Computed values

Calculations on Cl5CuKV [No. 15] with r2SCAN+U shifted to the HSE06 gap yield a theoretical blueshift of the absorption onset from the bandgap of 0.02 eV, a direct absorption edge (α = 10 μm⁻¹) of 1.84 eV, a direct contribution to the absorption coefficient at 589 nm of 40 per μm and a maximum theoretical PV efficiency for a 0.5-micrometer-thick absorber (direct absorption only) of 26.4 %. With r2SCAN+rVV10 shifted to the HSE06 gap, we obtain for CoCrCs2S4 [No. 70] a theoretical blueshift of the absorption onset from the bandgap of 0.04 eV, a direct absorption edge (α = 10 μm⁻¹) of 1.20 eV, a direct contribution to the absorption coefficient at 589 nm of 4.7 per μm and a maximum theoretical PV efficiency for a 0.5-micrometer-thick absorber (direct absorption only) of 31.8 %. With r2SCAN shifted to the HSE06 gap, we obtain for AlS7TiY3 [No. 173] a theoretical blueshift of the absorption onset from the bandgap of 0.02 eV, a direct absorption edge (α = 10 μm⁻¹) of 1.13 eV, a direct contribution to the absorption coefficient at 589 nm of 2.7 per μm and a maximum theoretical PV efficiency for a 0.5-micrometer-thick absorber (direct absorption only) of 31.1 %. Calculations on KLiBiF6 [P-31c] with r2SCAN shifted to the HSE06 gap yield a theoretical blueshift of the absorption onset from the bandgap of 0.13 eV, a direct absorption edge (α = 10 μm⁻¹) of 1.63 eV and a maximum theoretical PV efficiency for a 0.5-micrometer-thick absorber (direct absorption only) of 5.4 %. With r2SCAN shifted to the HSE06 gap, we obtain for F12Rb6Rh [No. 2] a theoretical blueshift of the absorption onset from the bandgap of 0.00 eV and a maximum theoretical PV efficiency for a 0.5-micrometer-thick absorber (direct absorption only) of 7.8 %. Calculations on Cu3O4Ti [No. 12] with r2SCAN+U shifted to the HSE06 gap yield a theoretical blueshift of the absorption onset from the bandgap of 0.18 eV, a direct absorption edge (α = 10 μm⁻¹) of 2.35 eV, a direct contribution to the absorption coefficient at 589 nm of 0.00 per μm and a maximum theoretical PV efficiency for a 0.5-micrometer-thick absorber (direct absorption only) of 14.4 %. With r2SCAN+rVV10 shifted to the HSE06 gap, we obtain for CsCuPaTe3 [No. 63] a theoretical blueshift of the absorption onset from the bandgap of 0.15 eV and a direct contribution to the absorption coefficient at 589 nm of 2.0 per μm. With r2SCAN+rVV10 shifted to the HSE06 gap, we obtain for Na2CeBiSe4 [P2/m] a theoretical blueshift of the absorption onset from the bandgap of 0.68 eV and a maximum theoretical PV efficiency for a 0.5-micrometer-thick absorber (direct absorption only) of 4.5 %. Calculations on Rb3NaV2Cl9 [C2/m] with r2SCAN+U+rVV10 shifted to the HSE06 gap yield a theoretical blueshift of the absorption onset from the bandgap of 0.00 eV, a direct absorption edge (α = 10 μm⁻¹) of 0.58 eV, a direct contribution to the absorption coefficient at 589 nm of 0.00 per μm and a maximum theoretical PV efficiency for a 0.5-micrometer-thick absorber (direct absorption only) of 5.2 %. Calculations on Br7In3Np [No. 8] with r2SCAN+rVV10 shifted to the HSE06 gap yield a theoretical blueshift of the absorption onset from the bandgap of 0.23 eV, a direct absorption edge (α = 10 μm⁻¹) of 1.37 eV, a direct contribution to the absorption coefficient at 589 nm of 2.0 per μm and a maximum theoretical PV efficiency for a 0.5-micrometer-thick absorber (direct absorption only) of 26.2 %. With r2SCAN shifted to the HSE06 gap + SOC, we obtain for Ba2Bi2O2Te3 [No. 12] a theoretical blueshift of the absorption onset from the bandgap of 0.06 eV and a direct contribution to the absorption coefficient at 589 nm of 43 per μm. With r2SCAN+rVV10 shifted to the HSE06 gap, we obtain for CeCsSe2 [No. 194] a theoretical blueshift of the absorption onset from the bandgap of 0.04 eV and a maximum theoretical PV efficiency for a 0.5-micrometer-thick absorber (direct absorption only) of 3.2 %. With r2SCAN+rVV10 shifted to the HSE06 gap, we obtain for Br6LaSnTl [No. 163] a theoretical blueshift of the absorption onset from the bandgap of 0.26 eV and a maximum theoretical PV efficiency for a 0.5-micrometer-thick absorber (direct absorption only) of 0.0 %. Calculations on CsFeS3Y [No. 11] with r2SCAN+rVV10 shifted to the HSE06 gap yield a theoretical blueshift of the absorption onset from the bandgap of 0.01 eV and a maximum theoretical PV efficiency for a 0.5-micrometer-thick absorber (direct absorption only) of 11.8 %. Calculations on PtSe [No. 131] with r2SCAN shifted to the HSE06 gap yield a theoretical blueshift of the absorption onset from the bandgap of 0.99 eV and a direct contribution to the absorption coefficient at 589 nm of 4.1 per μm. Calculations on CoGaO4Rh [No. 91] with r2SCAN+U shifted to the HSE06 gap yield a theoretical blueshift of the absorption onset from the bandgap of 0.46 eV, a direct absorption edge (α = 10 μm⁻¹) of 3.58 eV and a maximum theoretical PV efficiency for a 0.5-micrometer-thick absorber (direct absorption only) of 3.2 %. Calculations on FeS (iron monosulfide) [No. 67] with r2SCAN+rVV10 shifted to the HSE06 gap yield a theoretical blueshift of the absorption onset from the bandgap of 0.22 eV, a direct absorption edge (α = 10 μm⁻¹) of 2.85 eV, a direct contribution to the absorption coefficient at 589 nm of 0.00 per μm and a maximum theoretical PV efficiency for a 0.5-micrometer-thick absorber (direct absorption only) of 15.6 %. Calculations on CsSSe2Ti [No. 2] with r2SCAN+rVV10 shifted to the HSE06 gap yield a theoretical blueshift of the absorption onset from the bandgap of 0.19 eV, a direct contribution to the absorption coefficient at 589 nm of 6.4 per μm and a maximum theoretical PV efficiency for a 0.5-micrometer-thick absorber (direct absorption only) of 24.0 %. Calculations on BiCeLi2S4 [No. 10] with r2SCAN shifted to the HSE06 gap yield a theoretical blueshift of the absorption onset from the bandgap of 0.46 eV and a maximum theoretical PV efficiency for a 0.5-micrometer-thick absorber (direct absorption only) of 3.7 %. With r2SCAN+U shifted to the HSE06 gap, we obtain for K6FeF12 [R-3] a theoretical blueshift of the absorption onset from the bandgap of 0.10 eV, a direct absorption edge (α = 10 μm⁻¹) of 4.99 eV, a direct contribution to the absorption coefficient at 589 nm of 0.00 per μm and a maximum theoretical PV efficiency for a 0.5-micrometer-thick absorber (direct absorption only) of 4.9 %. Calculations on IrSe2 (iridium(IV) selenide) [No. 2] with r2SCAN+rVV10 shifted to the HSE06 gap yield a theoretical blueshift of the absorption onset from the bandgap of 0.28 eV and a maximum theoretical PV efficiency for a 0.5-micrometer-thick absorber (direct absorption only) of 20.9 %. With r2SCAN shifted to the HSE06 gap, we obtain for Li3S6ScTi2 [No. 2] a theoretical blueshift of the absorption onset from the bandgap of 0.04 eV, a direct contribution to the absorption coefficient at 589 nm of 37 per μm and a maximum theoretical PV efficiency for a 0.5-micrometer-thick absorber (direct absorption only) of 32.2 %. With r2SCAN shifted to the HSE06 gap, we obtain for CrF8Rb2 [No. 12] a theoretical blueshift of the absorption onset from the bandgap of 0.13 eV and a maximum theoretical PV efficiency for a 0.5-micrometer-thick absorber (direct absorption only) of 6.5 %. With r2SCAN+U shifted to the HSE06 gap, we obtain for CoCu2DyO7Ra2 [No. 47] (remark: 4f levels left out) a theoretical blueshift of the absorption onset from the bandgap of 0.59 eV, a direct absorption edge (α = 10 μm⁻¹) of 2.46 eV, a direct contribution to the absorption coefficient at 589 nm of 0.089 per μm and a maximum theoretical PV efficiency for a 0.5-micrometer-thick absorber (direct absorption only) of 12.7 %. With r2SCAN shifted to the HSE06 gap, we obtain for BiF6Mg [No. 148] a theoretical blueshift of the absorption onset from the bandgap of 0.25 eV, a direct absorption edge (α = 10 μm⁻¹) of 1.58 eV, a direct contribution to the absorption coefficient at 589 nm of 0.00 per μm and a maximum theoretical PV efficiency for a 0.5-micrometer-thick absorber (direct absorption only) of 7.0 %. Calculations on Ba4ScU3O12 [C2/m] with r2SCAN+U shifted to the HSE06 gap yield a theoretical blueshift of the absorption onset from the bandgap of 0.33 eV, a direct contribution to the absorption coefficient at 589 nm of 3.1 per μm and a maximum theoretical PV efficiency for a 0.5-micrometer-thick absorber (direct absorption only) of 18.0 %. With r2SCAN+rVV10 shifted to the HSE06 gap, we obtain for LaRb2Se4U [No. 10] a theoretical blueshift of the absorption onset from the bandgap of 0.03 eV, a direct absorption edge (α = 10 μm⁻¹) of 3.79 eV, a direct contribution to the absorption coefficient at 589 nm of 5.8 per μm and a maximum theoretical PV efficiency for a 0.5-micrometer-thick absorber (direct absorption only) of 31.8 %. Calculations on CeNa2NdSe4 [No. 10] with r2SCAN+rVV10 shifted to the HSE06 gap (remark: 4f levels left out) yield a theoretical blueshift of the absorption onset from the bandgap of 0.17 eV, a direct absorption edge (α = 10 μm⁻¹) of 4.80 eV, a direct contribution to the absorption coefficient at 589 nm of 0.00 per μm and a maximum theoretical PV efficiency for a 0.5-micrometer-thick absorber (direct absorption only) of 5.0 %. With r2SCAN shifted to the HSE06 gap, we obtain for CsF2 [No. 139] a theoretical blueshift of the absorption onset from the bandgap of 0.08 eV. Calculations on CeLi3Np2S6 [No. 12] with r2SCAN shifted to the HSE06 gap yield a theoretical blueshift of the absorption onset from the bandgap of 0.84 eV, a direct absorption edge (α = 10 μm⁻¹) of 2.34 eV, a direct contribution to the absorption coefficient at 589 nm of 0.83 per μm and a maximum theoretical PV efficiency for a 0.5-micrometer-thick absorber (direct absorption only) of 15.6 %. Calculations on BiCsF6Rb [No. 163] with r2SCAN shifted to the HSE06 gap yield a theoretical blueshift of the absorption onset from the bandgap of 0.02 eV, a direct absorption edge (α = 10 μm⁻¹) of 1.64 eV and a maximum theoretical PV efficiency for a 0.5-micrometer-thick absorber (direct absorption only) of 4.2 %. Calculations on CrF8Na2 [No. 12] with r2SCAN shifted to the HSE06 gap yield a theoretical blueshift of the absorption onset from the bandgap of 0.08 eV, a direct absorption edge (α = 10 μm⁻¹) of 3.08 eV, a direct contribution to the absorption coefficient at 589 nm of 0.00 per μm and a maximum theoretical PV efficiency for a 0.5-micrometer-thick absorber (direct absorption only) of 10.5 %.